Calculated properties

Task: estimate the r2SCAN+rVV10 result for the reaction HfCp(OMe)3 → C8H13HfO3* + H* (by C-H scission; HfCp(OMe)3 = (cyclopentadienyl)trimethoxohafnium) at a full inhibitor layer of aniline (bound by aniline → C6H6N* + ½ H2; 1.9 per nm²) on clean Ru(0001) (surface cell area 1.57 nm²).
Answer: length of the reacting C–H bond in the transition-state structure 1.43 Å, length of the reacting H–Ru bond in the transition-state structure 1.68 Å and length of the reacting C–Ru bond in the transition-state structure 2.10 Å